| Compound | Space group | Functional | Remark | Calculated energy band gap [eV] |
|---|---|---|---|---|
| monoclinic C₁₀H₉NO | P2₁, No. 4 | r2SCAN+rVV10 | - | 3.36 |
| monoclinic CoPO₄·H₂O | C2/c, No. 15 | HSE06 | - | 2.81 |
| tetragonal ScGa | I4₁/amd, No. 141 | r2SCAN | - | 0.00 |
| monoclinic Li₄CoPdO₆ | C2, No. 5 | HSE06 | - | 2.72 |
| rhombohedral V₂Mo₃ | R-3m, No. 166 | r2SCAN | - | 0.00 |
| monoclinic RbTlAgCl₃ | P2₁/m, No. 11 | r2SCAN+rVV10 | - | 2.80 |
| monoclinic CsCu₂IBrCl | P2₁/m, No. 11 | HSE06 | - | 3.43 |
| tetragonal MgZn₃Se₄ | I-42m, No. 121 | GW (G0W0@r2SCAN) | - | 3.14 |
| rhombohedral Nd₇AsBr₁₂ | R-3, No. 148 | HSE06 | 4f levels left out | 0.00 |
| monoclinic NaTl₂PaS₄ | P2/m, No. 10 | HSE06 | - | 1.72 |
| monoclinic K₂RuCl₆ (potassium hexachlororuthenate(IV)) | C2/m, No. 12 | r2SCAN+rVV10 | - | 0.38 |
| ZrRuRhGa | F-43m | HSE06 | - | 0.00 |
| monoclinic RbSeO₂Cl | P2₁/m, No. 11 | HSE06 | - | 3.09 |
| RbNaNiP2 | Cmcm | HSE06 | - | 1.76 |
| orthorhombic thulium cobaltite | - | HSE06 | 4f levels left out | 3.24 |
| monoclinic Tl₂ReF₇ | C2/c, No. 15 | HSE06 | - | 3.38 |
| monoclinic Mn₂TiF₈ | C2/m, No. 12 | r2SCAN+U | - | 2.54 |
| monoclinic CoZr₄S₈ | C2/m, No. 12 | HSE06 | - | 0.00 |
| rhombohedral Ti₂BiS | R3m, No. 160 | r2SCAN | - | 0.00 |
| ε-diiron carbide | P-31m, No. 162 | HSE06 | - | 0.00 |
| trigonal CdAlNpO₆ | P-31c, No. 163 | HSE06 | - | 2.62 |
| monoclinic K₂ThBr₆ | P2₁/c, No. 14 | HSE06 | - | 5.57 |
| tetragonal LiPbSb | P4/nmm, No. 129 | HSE06 | - | 0.50 |
| monoclinic C₆H₁₂O₄ | P2/c, No. 13 | r2SCAN+rVV10 | - | 5.07 |
| cubic Nb₆PtGe | Pm-3, No. 200 | r2SCAN | - | 0.00 |
| ZrSi2O6 | C2/c | GW (G0W0@r2SCAN) | - | 8.28 |
| monoclinic KCrP₂O₅S₂ | C2, No. 5 | r2SCAN | - | 2.47 |
| Ru2AlP | Cmcm | r2SCAN | - | 0.00 |
| monoclinic K₅LiBr₆ | C2/m, No. 12 | HSE06 | - | 5.58 |
| monoclinic TaW₈Mo₃ | C2/m, No. 12 | r2SCAN | - | 0.00 |
| tetragonal YRhSi | P4/nmm, No. 129 | r2SCAN | - | 0.00 |
| CsBiUO6 | Imma | r2SCAN | - | 1.41 |